Calculated properties

CaZrGeO5 in C2/c by HSE06+BSE -> index of refraction at 589 nm (excitons included) 2.007
ordered Mg0.75Zn0.25O in No. 12, +1.6% biaxial strain in the (010) plane by HSE06+BSE -> index of refraction at 589 nm (excitons included) 1.925
AgCuB2S4 in No. 82 by HSE06+BSE -> index of refraction at 589 nm (excitons included) 2.868
Ba2ZrGeO6 in P4/mmm by G0W0+BSE -> index of refraction at 589 nm (excitons included) 2.205
AlLuMgO4 in No. 74 by HSE06+BSE -> index of refraction at 589 nm (excitons included) 1.904
ordered Sr0.5Ca0.5O in No. 129, 4 + 4 superlattice by HSE06+BSE -> index of refraction at 589 nm (excitons included) 2.034
ordered Ga0.5Al0.5N in No. 129, at 2.5 GPa by HSE06+BSE -> index of refraction at 589 nm (excitons included) 2.424
zinc-blende BeSe in F-43m, +1% biaxial strain in the (001) plane by HSE06+BSE -> index of refraction at 589 nm (excitons included) 2.636
beta-CuCNS in No. 186, +1% biaxial strain in the (10-10) plane by HSE06+BSE -> index of refraction at 589 nm (excitons included) 2.384
Sr2GaO3H in I4mm by HSE06+BSE -> index of refraction at 589 nm (excitons included) 2.097
Al2Ge2O7 in No. 12 by HSE06+BSE -> index of refraction at 589 nm (excitons included) 1.893
ZrSrGe2O7 in No. 5 by HSE06+BSE -> index of refraction at 589 nm (excitons included) 1.968
diamond (C), +3% biaxial strain in the (110) plane by HSE06+BSE -> index of refraction at 589 nm (excitons included) 2.539; vs lab value: unstrained C (diamond, Fd-3m): refractive index = 2.42 (average index)
AlB2N3 in No. 8, -3% uniaxial strain along [100], other dimensions held by HSE06+BSE -> index of refraction at 589 nm (excitons included) 2.339
Ba2CdB2O6 in C2/m by G0W0+BSE -> index of refraction at 589 nm (excitons included) 1.871
YLu3O6 in No. 156, on the lattice of La3YO6 by HSE06+BSE -> index of refraction at 589 nm (excitons included) 2.182
Zn2MgO3 in No. 186 by HSE06+BSE -> index of refraction at 589 nm (excitons included) 2.071
ScBa2SbO6 in No. 225 by HSE06+BSE -> index of refraction at 589 nm (excitons included) 2.136
AgBO2 in No. 15 by HSE06+BSE -> index of refraction at 589 nm (excitons included) 1.988
PtHfSi in No. 216, at 10 GPa by HSE06+BSE -> index of refraction at 589 nm (excitons included) 4.349
AlRbPH in No. 186 by HSE06+BSE -> index of refraction at 589 nm (excitons included) 2.644
Al2Sr2O5 in No. 12 by HSE06+BSE -> index of refraction at 589 nm (excitons included) 1.921
ordered Ba0.5Ca0.5HfO3 in No. 44 by G0W0+BSE -> index of refraction at 589 nm (excitons included) 2.148
Zn2SiO4-III by HSE06+BSE -> index of refraction at 589 nm (excitons included) 1.790; vs lab value: Zn2SiO4 (willemite): refractive index = 1.691 (natural mineral)
AlBN2 in P3m1, +1% biaxial strain in the (0001) plane, other dimensions held by HSE06+BSE -> index of refraction at 589 nm (excitons included) 2.277
Zr3SrBa2O9 in No. 156 by HSE06+BSE -> index of refraction at 589 nm (excitons included) 2.142
CaMg3O4 in Cmmm by HSE06+BSE -> index of refraction at 589 nm (excitons included) 1.853
AlN by HSE06+BSE -> index of refraction at 589 nm (excitons included) 2.266; vs lab value: refractive index = 2.15 (wurtzite, 300 K, infrared)
rock-salt SrO in Fm-3m by HSE06+BSE -> index of refraction at 589 nm (excitons included) 2.081; vs lab value: refractive index = 1.87 (rock-salt, at 589 nm)
ordered Si0.5Ge1.5N2O in No. 1 by HSE06+BSE -> index of refraction at 589 nm (excitons included) 2.061
GaMgLiO3 in No. 44 by HSE06+BSE -> index of refraction at 589 nm (excitons included) 1.907
ordered Mg0.75Zn0.25Se in No. 38, +2% biaxial strain in the (010) plane by HSE06+BSE -> index of refraction at 589 nm (excitons included) 2.491